DFT results

Task: estimate the LDA result for tin incorporated on the antimony sublattice (SnSb) in a sheet of Bi2Sb2Ga2Te9 (1/4 substitution).
Answer: work function 5.07 eV

Q: What does vdW-DF2 give for La3YPtCu3 (space group Pmm2, #25)?
A: The formation energy is -0.54 eV per atom.

Q: What does HSE06 give for SrNiTeO6 (space group P312, #149) (remark: doubtful)?
A: The hole mass (harmonic mean over directions) is 3.969 m_e.

Task: estimate the r2SCAN result for a neutral missing niobium atom (VNb) in TaNb2Mo2Si10 (space group Fmmm, #69) (45-atom supercell, referenced to the pure elements).
Answer: formation energy 4.59 eV